DFT results

Compound & System & Theory & Remark & Result \\
\hline
pristine TiN(100) & bis(acetylacetonato)dioxomolybdenum adsorbed on a full inhibitor layer of butanethiol (bound by BuSH → C4H9S* + ½ H2; 5.6 per nm²), A = 1.78 nm², P = 10 Pa & transition-state theory on optB88-vdW//r2SCAN+rVV10 & not checked against measurements; its electronic state is in doubt; the reference layer relaxed to a lower form; with estimated vibrations & log10(θ) at adsorption-desorption equilibrium for the intact molecule, 250 °C, reactions ignored -7.6 \\
bare Ru(0001) slab & H2 adsorbed on a full inhibitor layer of (diethylamino)trimethylsilane (bound by SiMe3(NEt2) → SiC7H18N* + ½ H2; 1.9 per nm²), A = 1.57 nm², P = 10 Pa & transition-state theory on optB88-vdW//r2SCAN+rVV10 & r2SCAN+rVV10 missed its lab check on layers' densities and losses; includes a rearrangement of the surface; the adsorbed molecule has a nearly broken bond & log10(θ) at adsorption-desorption equilibrium for the intact molecule, 250 °C, reactions ignored -10.1 \\
amorphous HfO$_{2}$ surface with an OH density of 6.7 nm⁻² & butylsilane adsorbed, A = 1.19 nm², P = 10 Pa & transition-state theory on rev-vdW-DF2//r2SCAN+rVV10 & not checked against measurements; one patch of a glass that a learned potential made & log10(θ) at adsorption-desorption equilibrium for the intact molecule, 250 °C, reactions ignored -7.1 \\
methylated a-SiO$_{2}$ representing SiOCH, with surface densities of 2.8 nm⁻² for Si-CH$_{3}$ and 1.4 nm⁻² for OH & (1,3-cyclohexadiene)(methylcyclopentadienyl)iridium adsorbed, A = 1.45 nm², P = 10 Pa & transition-state theory on HSE06-D3(BJ)//r2SCAN+rVV10 & not checked against measurements; one patch of a glass that a learned potential made; the slab may have a lower form & log10(θ) at adsorption-desorption equilibrium for the intact molecule, 250 °C, reactions ignored -6.0 \\
clean Si$_{0.5}$Ge$_{0.5}$(100)-p(2×2) with buckled dimers & Si3H8 adsorbed, A = 1.22 nm², P = 10 Pa & transition-state theory on rev-vdW-DF2//r2SCAN+rVV10 & not checked against measurements; one random arrangement of the alloy & log10(θ) at adsorption-desorption equilibrium for the intact molecule, 250 °C, reactions ignored -6.6 \\
bare Rh(111) & tetrakis(dimethylamido)hafnium adsorbed on a full inhibitor layer of butanethiol (bound by BuSH → C4H9S* + ½ H2; 7.0 per nm²), less one molecule per cell,, 0.99 nm² cell, gas at 10 Pa & transition-state theory on optB88-vdW//r2SCAN+rVV10 & not checked against measurements; its electronic state is in doubt; r2SCAN+rVV10's magnetism here may be an artefact; the reference layer relaxed to a lower form; with estimated vibrations & log10(θ) at adsorption-desorption equilibrium for the intact molecule, 250 °C, reactions ignored -7.5 \\
hydroxylated wurtzite ZnO(0001), with 5.6 bridging OH per nm² & tricarbonyl(trimethylenemethane)ruthenium adsorbed on a full inhibitor layer of (dimethylamino)trimethylsilane (bound by SiMe3(NMe2) + H* → SiC3H9* + C2H7N; 2.8 per nm²), 1.44 nm² cell, gas at 10 Pa & transition-state theory on HSE06-D3(BJ)//r2SCAN+rVV10 & not checked against measurements; the polar slab has an unscreened field; with estimated vibrations & log10(θ) at adsorption-desorption equilibrium for the intact molecule, 250 °C, reactions ignored -10.5 \\
bare Cu(111) & (2,4-dimethylpentadienyl)(ethylcyclopentadienyl)ruthenium adsorbed on a full inhibitor layer of acetylacetone (enol) (bound by Hacac → C5H7O2* + ½ H2; 2.7 per nm²), less one molecule per cell,, 1.48 nm² cell, gas at 10 Pa & transition-state theory on rev-vdW-DF2//r2SCAN+rVV10 & not checked against measurements; with estimated vibrations & log10(θ) at adsorption-desorption equilibrium for the intact molecule, 250 °C, reactions ignored -6.9 \\
bare W(110) slab & MoCl5 adsorbed on a full inhibitor layer of butylsilane (bound by SiH3(nBu) → SiC4H11* + ½ H2; 4.7 per nm²), A = 1.48 nm², P = 10 Pa & transition-state theory on rev-vdW-DF2//r2SCAN+rVV10 & not checked against measurements; the adsorbed precursor is ionized, so this holds only at about one per cell; with estimated vibrations & log10(θ) at adsorption-desorption equilibrium for the intact molecule, 400 °C, reactions ignored -5.6 \\
hydroxylated m-ZrO$_{2}$($\bar{1}$11) slab carrying 4.5 bridging OH per nm² & tetrakis(dimethylamido)zirconium adsorbed on a full inhibitor layer of aniline (bound by aniline + OH* → C6H6N* + H2O; 2.3 per nm²), less one molecule per cell,, A = 1.33 nm², P = 10 Pa & transition-state theory on rev-vdW-DF2//r2SCAN+rVV10 & not checked against measurements; with estimated vibrations & log10(θ) at adsorption-desorption equilibrium for the intact molecule, 250 °C, reactions ignored -6.7 \\
bare Mo(110) & MoO2Cl2 adsorbed on a full inhibitor layer of pinacolborane (bound by HBpin → BC6H12O2* + ½ H2; 2.6 per nm²), less one molecule per cell,, 1.54 nm² cell, gas at 10 Pa & transition-state theory on optB88-vdW//r2SCAN+rVV10 & not checked against measurements; with estimated vibrations & log10(θ) at adsorption-desorption equilibrium for the intact molecule, 400 °C, reactions ignored 0.0 \\
clean (001) surface of C54-TiSi$_{2}$ & H2 adsorbed on a full inhibitor layer of pyridine (bound by pyridine → C5H4N* + H*; 3.8 per nm²), A = 1.57 nm², P = 10 Pa & transition-state theory on rev-vdW-DF2//r2SCAN+rVV10 & r2SCAN+rVV10 missed its lab check on layers' densities and losses; may be too slow, as its settled product isn't used; the slab has a lower form & log10(θ) at adsorption-desorption equilibrium for the intact molecule, 250 °C, reactions ignored -9.8 \\
amorphous Al$_{2}$O$_{3}$ surface with an OH density of 7.2 nm⁻² & MoCl5 adsorbed on a full inhibitor layer of pinacolborane (bound by HBpin + H* → BC6H12O2* + H2; 2.7 per nm²), less one molecule per cell,, A = 1.11 nm², P = 10 Pa & transition-state theory on rev-vdW-DF2//r2SCAN+rVV10 & not checked against measurements; one patch of a glass that a learned potential made; the slab has a lower form; with estimated vibrations & log10(θ) at adsorption-desorption equilibrium for the intact molecule, 400 °C, reactions ignored -7.3 \\
OH-functionalized 4H-SiC(0001) with one group on each top-layer Si atom & (cyclopentadienyl)tris(dimethylamido)hafnium adsorbed, A = 0.98 nm², P = 10 Pa & transition-state theory on optB88-vdW//r2SCAN+rVV10 & not checked against measurements; on the hexagonally stacked one of this polytype's two terraces & log10(θ) at adsorption-desorption equilibrium for the intact molecule, 250 °C, reactions ignored -6.7 \\
W native oxide, modeled as a-WO$_{3}$ with 4.1 OH/nm² & HfCl4 adsorbed on a full inhibitor layer of butylphosphonic acid (bound by BuPO3H2 + OH* → PC4H10O3* + H2O; 1.4 per nm²), A = 1.46 nm², P = 10 Pa & transition-state theory on rev-vdW-DF2//r2SCAN+rVV10 & not checked against measurements; one patch of a glass that a learned potential made; the adsorbed precursor has a lower state, perhaps behind a barrier; with estimated vibrations & log10(θ) at adsorption-desorption equilibrium for the intact molecule, 250 °C, reactions ignored -4.6 \\
Si(110) slab with one H adsorbed on each Si atom of the top layer & Mo(CO)6 adsorbed, A = 1.25 nm², P = 10 Pa & transition-state theory on rev-vdW-DF2//r2SCAN+rVV10 & not checked against measurements & log10(θ) at adsorption-desorption equilibrium for the intact molecule, 250 °C, reactions ignored -10.4 \\
bare Co(0001) slab & tricarbonyl(1,3-cyclohexadiene)ruthenium adsorbed, A = 0.84 nm², P = 10 Pa & transition-state theory on r2SCAN+rVV10 & - & log10(θ) at adsorption-desorption equilibrium for the intact molecule, 250 °C, reactions ignored 0.0 \\
AlN(0001), with NH2 on three in four of the top Al atoms and NH3 on the rest, carrying the product of N-H* + Ru(dmpd)2 → N-Ru(dmpd)* + Hdmpd & H2 adsorbed, A = 1.00 nm², P = 10 Pa & transition-state theory on rev-vdW-DF2//r2SCAN+rVV10 & not checked against measurements; the polar slab has an unscreened field; the precursor's own reaction is doubtful; the reference surface relaxed to a lower form & log10(θ) at adsorption-desorption equilibrium for the intact molecule, 250 °C, reactions ignored -6.7 \\
amorphous TiO$_{2}$ surface with 4.1 OH groups per nm² after bis(tert-butylimido)bis(dimethylamido)molybdenum reacts with O-H* to form O-Mo(NtBu)2(NMe2)* and release dimethylamine & H2 adsorbed, A = 1.46 nm², P = 10 Pa & transition-state theory on ωB97M-V//r2SCAN+rVV10 & not checked against measurements; one patch of a glass that a learned potential made; the precursor's own reaction is doubtful & log10(θ) at adsorption-desorption equilibrium for the intact molecule, 250 °C, reactions ignored -7.8 \\
disordered RuO$_{2}$ layer on Ru(0001), with 3.8 OH per nm² (a model of ruthenium's native oxide) & tricarbonyl(trimethylenemethane)ruthenium adsorbed on a full inhibitor layer of butylphosphonic acid (bound by BuPO3H2 + OH* → PC4H10O3* + H2O; 3.8 per nm²), A = 1.57 nm², P = 10 Pa & transition-state theory on optB88-vdW//r2SCAN+rVV10 & not checked against measurements; its electronic state is in doubt; one patch of a glass that a learned potential made; with estimated vibrations & log10(θ) at adsorption-desorption equilibrium for the intact molecule, 250 °C, reactions ignored -6.1 \\
w-CoO(0001) with a bridging OH density of 5.7 × 10¹⁴ cm⁻² (Co native oxide model) & MoO2Cl2 adsorbed on a full inhibitor layer of butylphosphonic acid (bound by BuPO3H2 → PC4H10O3* + H*; 2.8 per nm²), A = 1.40 nm², P = 10 Pa & transition-state theory on r2SCAN+rVV10 & not checked against measurements; with estimated vibrations & log10(θ) at adsorption-desorption equilibrium for the intact molecule, 400 °C, reactions ignored -6.3 \\
bare Pt(111) slab & MoCl5 adsorbed on a full inhibitor layer of butanal (bound by butanal → C4H7O* + ½ H2; 5.4 per nm²), A = 1.67 nm², P = 10 Pa & transition-state theory on optB88-vdW//r2SCAN+rVV10 & not checked against measurements; the adsorbed precursor is ionized, so this holds only at about one per cell; the reference layer relaxed to a lower form; with estimated vibrations & log10(θ) at adsorption-desorption equilibrium for the intact molecule, 400 °C, reactions ignored -6.2 \\
(0001)-oriented β-Si$_{3}$N$_{4}$ surface functionalized with chlorine at 6.0 atoms/nm² and NH at 6.0 groups/nm² & HfCl4 adsorbed, A = 1.50 nm², P = 10 Pa & transition-state theory on ωB97M-V//r2SCAN+rVV10 & not checked against measurements & log10(θ) at adsorption-desorption equilibrium for the intact molecule, 250 °C, reactions ignored -9.4 \\
clean distorted cubic-phase TaN(100) & HfCl4 adsorbed on a full inhibitor layer of bis(dimethylamino)dimethylsilane (bound by SiMe2(NMe2)2 → SiC4H12N* + C2H6N*; 1.3 per nm²), A = 1.54 nm², P = 10 Pa & transition-state theory on optB88-vdW//r2SCAN+rVV10 & not checked against measurements; its electronic state is in doubt; the ideal slab's distortion is peculiar to this cell; with estimated vibrations & log10(θ) at adsorption-desorption equilibrium for the intact molecule, 250 °C, reactions ignored -0.5 \\